Calculated properties

Calculations on gaseous Si(OMe)3(OtBu) (name: (tert-butoxy)trimethoxysilane) with binary-encounter-Bethe (BEB) theory on Hartree-Fock orbitals with an ωB97M-V threshold (remark: this method missed its lab check) yield a maximum total electron ionization cross section σ_max of 26.3 Å². Calculations on gaseous MoO2Cl(OiPr) (name: chloro(isopropoxo)dioxomolybdenum) with binary-encounter-Bethe (BEB) theory on G0W0 levels//ωB97X-D3(BJ) (remark: not checked against measurements) yield a maximum total electron ionization cross section σ_max of 20.3 Å² and an electron energy at the peak of the ionisation cross section of 83 eV. Calculations on gaseous CuCp(CNMe) (name: (cyclopentadienyl)(methyl isocyanide)copper) with binary-encounter-Bethe (BEB) theory on G0W0 levels//ωB97X-D3(BJ) (remark: not checked against measurements) yield a maximum total electron ionization cross section σ_max of 23.2 Å² and an electron energy at the peak of the ionisation cross section of 82 eV. Calculations on gaseous Ir(acac)(chd) (name: (acetylacetonato)(1,3-cyclohexadiene)iridium) with binary-encounter-Bethe (BEB) theory on G0W0 levels//ωB97X-D3(BJ) (remark: not checked against measurements) yield a maximum total electron ionization cross section σ_max of 40.8 Å² and an electron energy at the peak of the ionisation cross section of 73 eV. With binary-encounter-Bethe (BEB) theory on Hartree-Fock orbitals with an ωB97M-V threshold, we obtain for gaseous BHCl (name: chlorohydridoboron) (remark: this method missed its lab check) a maximum total electron ionization cross section σ_max of 5.52 Å². With binary-encounter-Bethe (BEB) theory on G0W0 levels//ωB97X-D3(BJ), we obtain for gaseous Fe(CO)3 (name: tricarbonyliron) (remark: not checked against measurements) a maximum total electron ionization cross section σ_max of 13.7 Å² and an electron energy at the peak of the ionisation cross section of 98 eV. Calculations on gaseous CFBr2I (name: dibromofluoroiodomethane) with binary-encounter-Bethe (BEB) theory on G0W0 levels//ωB97X-D3(BJ) (remark: this method missed its lab check) yield a maximum total electron ionization cross section σ_max of 16.1 Å². With binary-encounter-Bethe (BEB) theory on G0W0 levels//ωB97X-D3(BJ), we obtain for gaseous SbCl3(thf) (name: trichloro(tetrahydrofuran)antimony) (remark: this method missed its lab check) a maximum total electron ionization cross section σ_max of 27.4 Å². With binary-encounter-Bethe (BEB) theory on G0W0 levels//ωB97X-D3(BJ), we obtain for gaseous TaCl2 (name: tantalum dichloride) (remark: not checked against measurements; a ground state's spin is unsure) a maximum total electron ionization cross section σ_max of 12.5 Å² and an electron energy at the peak of the ionisation cross section of 64 eV. With binary-encounter-Bethe (BEB) theory on G0W0 levels//ωB97X-D3(BJ), we obtain for gaseous SiCl2(NMe2) (name: dichloro(dimethylamido)silicon) (remark: this method missed its lab check) a maximum total electron ionization cross section σ_max of 18.3 Å². Calculations on gaseous SiMe(OMe)3 (name: trimethoxy(methyl)silane) with binary-encounter-Bethe (BEB) theory on Hartree-Fock orbitals with an ωB97M-V threshold (remark: this method missed its lab check) yield a maximum total electron ionization cross section σ_max of 17.8 Å². With binary-encounter-Bethe (BEB) theory on G0W0 levels//ωB97X-D3(BJ), we obtain for gaseous Al(OH)3 (name: trihydroxoaluminium) (remark: this method missed its lab check) a maximum total electron ionization cross section σ_max of 8.48 Å². Calculations on gaseous OsCp (name: (cyclopentadienyl)osmium) with binary-encounter-Bethe (BEB) theory on G0W0 levels//ωB97X-D3(BJ) (remark: not checked against measurements; a structure keeps a stray imaginary mode) yield a maximum total electron ionization cross section σ_max of 20.1 Å² and an electron energy at the peak of the ionisation cross section of 66 eV. Calculations on gaseous SiCl2(OH) (name: dichloro(hydroxo)silicon) with binary-encounter-Bethe (BEB) theory on Hartree-Fock orbitals with an ωB97M-V threshold (remark: this method missed its lab check) yield a maximum total electron ionization cross section σ_max of 10.3 Å². Calculations on gaseous Ge(OMe)2 (name: dimethoxogermanium) with binary-encounter-Bethe (BEB) theory on G0W0 levels//ωB97X-D3(BJ) (remark: this method missed its lab check) yield a maximum total electron ionization cross section σ_max of 13.1 Å². Calculations on gaseous CF2I2 (name: difluorodiiodomethane) with binary-encounter-Bethe (BEB) theory on G0W0 levels//ωB97X-D3(BJ) (remark: this method missed its lab check) yield a maximum total electron ionization cross section σ_max of 13.8 Å².